r²SCAN run on hexagonal AgAlO2 (space group P63/mmc, #194), W incorporated on the Ag sublattice (WAg), on 1 of 8 sublattice sites finished: a = 2.878 angstrom, c lattice constant = 12.41 angstrom, mean distance between the dopant and its 2 nearest neighbours = 1.928 angstrom, volume change per atom = 1.110 %
r²SCAN run on orthorhombic IrBiS (space group Pca21, #29), Sn incorporated on the Bi sublattice (SnBi), on 1 of 8 sublattice sites finished: a = 6.184 angstrom, lattice parameter b = 6.157 angstrom, c lattice constant = 6.192 angstrom, mean distance between the dopant and its 4 nearest neighbours = 2.650 angstrom, volume change per atom = -0.743 %
r²SCAN run on monoclinic AgS2 (space group Cc, #9) finished: a = 6.387 angstrom, lattice parameter b = 11.12 angstrom, c lattice constant = 7.863 angstrom
r²SCAN run on tetragonal BeZn3Se4 (space group I-42m, #121), Ga incorporated on the Be sublattice (GaBe), on 1 of 4 sublattice sites finished: a = 5.602 angstrom, c lattice constant = 11.18 angstrom, mean distance between the dopant and its 4 nearest neighbours = 2.535 angstrom, volume change per atom = 3.200 %
r²SCAN run on tetragonal CaNb2Ru3 (space group P4/mmm, #123) finished: a = 3.185 angstrom, c lattice constant = 10.19 angstrom
r²SCAN run on hexagonal InGaAlN3 (space group P63mc, #186), Ti incorporated on the In sublattice (TiIn), on 1 of 8 sublattice sites finished: a = 3.255 angstrom, c lattice constant = 16.10 angstrom, mean distance between the dopant and its 4 nearest neighbours = 1.939 angstrom, volume change per atom = -0.677 %
r²SCAN run on tetragonal In7GaAs8 (space group I-4m2, #119) finished: a = 8.572 angstrom, c lattice constant = 12.09 angstrom
r²SCAN run on trigonal Ti2Si2MoC5 (space group P3m1, #156), Mg incorporated on the Ti sublattice (MgTi) (site 1 of 2), on 1 of 8 sublattice sites finished: a = 3.191 angstrom, c lattice constant = 13.67 angstrom, mean distance between the dopant and its 4 nearest neighbours = 2.175 angstrom, volume change per atom = 0.718 %